rev-vdW-DF2//r²SCAN+rVV10 run on low-cristobalite SiO2(101) with 4.9 single silanol groups per square nanometre, reaction O-GaMe2* + O3 → O-GaMe(CH2-OOOH)* (oxidant's insertion; following O-H* + GaMe3 → O-GaMe2* + CH4; the grafted Ga is bonded to one O and one OH of the surface), 1.63 nm² cell (remark: not checked against measurements; an electron probably moves on adsorption; the surface has already gained unpaired spins) finished: adsorption energy before reaction (negative if bound) = -0.28 eV
HSE06-D3(BJ)//r²SCAN+rVV10 run on H-covered Si(111), reaction SiHCl3(g) + H* → SiHCl2* + HCl(g) (exchange with a surface group; the two bonds swap partners) at a surface Si atom, 1.15 nm² cell (remark: not checked against measurements) finished: adsorption energy before reaction (negative if bound) = -0.37 eV, reaction energy (from the separated reactants to the separated products) = 0.33 eV, reaction energy (from the separated reactants to the adsorbed products, before desorption) = 0.10 eV, desorption energy of the gaseous product = 0.23 eV